K$_2$PdBr$_2$Cl$_2$ [Cmmm]
functional: r2SCAN+rVV10
c-axis hole effective mass: 1.3 m0
m$_h$* along a: 38 m0

AgPaCl6 [C2/m]
functional: r2SCAN+rVV10
effective mass of holes in a direction inclined at 2° to [101]: 0.63 m0
b-axis hole mass m$_h$,b: 4.1 m0
m*$_h$ (∥ [10−1]): 31 m0

BaMn(PO$_4$)$_2$ [C2/m]
functional: r2SCAN+U
b-axis hole mass m$_h$,b: 1.3 m0
hole effective mass m$_h$* at 37° from [001]: 3.0 m0
hole effective mass m$_h$* at 37° from the (100) normal: 15 m0

Mn3CrO6 [R-3]
functional: r2SCAN+U
m$_h$ (∥ ab): 6.3 m0
c-axis hole effective mass: 2.7 m0

Ag2TeSeS2 [Cc]
functional: r2SCAN+rVV10
effective mass of holes in a direction inclined at 6° to [10−1]: 1.3 m0
b-axis hole mass m$_h$,b: 1.4 m0
effective mass of holes in a direction inclined at 4° to [101]: 2.2 m0

Mn$_3$(P$_2$O$_7$)$_2$ [P1]
functional: r2SCAN+U
effective mass of holes at 7° to the ac-plane normal: 4.1 m0
hole effective mass m$_h$* at 4° from [001]: 9.5 m0

C$_{15}$H$_8$F$_5$NO$_3$ [P2$_1$]
functional: r2SCAN+rVV10
hole mass 2° off the a-axis: 5.0 m0
m$_h$* (2° from c*): 45 m0

Ba$_6$Sc$_2$Ga$_4$O$_{15}$ [P2/c]
functional: r2SCAN
hole effective mass m$_h$* at 33° from the (100) normal: 4.2 m0
effective mass of holes in a direction inclined at 10° to [10−1]: 7.0 m0
b-axis hole mass m$_h$,b: 8.3 m0